DFT results

- amorphous fluorinated silicon oxide (SiOF) with 7 at.% fluorine (simulation cell Si36F8O68), reaction Si-F + H2 → Si-H + HF of one molecule with one Si-F bond, at one 1.58 Å bond picked as typical, with the attacked Si bonded to F at 1.58, O at 1.61, O at 1.61 and O at 1.61 Å, and the leaving F to 1 Si: transition-state theory on r2SCAN+rVV10 (remark: not checked against measurements; the glass is a bond-switching model; no tunnelling or back reaction) lg A at 900 °C (prefactor A in s⁻¹, incl. ZPVE contribution) 9.8
- OSG (SiCOH) with one methyl group per three Si atoms (modeled as Si30C10O55H30), reaction Si-CH3 + H2O → Si-OH + CH4 of one molecule with one Si-CH3 bond, at one 1.83 Å bond picked as typical, with the attacked Si bonded to 3 O and 1 C, and the leaving C to 3 H and 1 Si at angles of 110°, 111° and 111° to the bond: transition-state theory on r2SCAN+rVV10 (remark: not checked against measurements; the glass is a bond-switching model; no tunnelling or back reaction) lg A at 900 °C (prefactor A in s⁻¹, incl. ZPVE contribution) 11.4